{"formula": "low-density amorphous InGaZnO4 (5.53 g/cm³) with an O vacancy", "case": "168-atom sample no. 8", "xc": "r2SCAN meta-GGA", "remark": "a learned potential made the glass; not checked against measurements", "percolation barrier for migration, referenced to the deepest site, charge +2 [eV]": 1.28}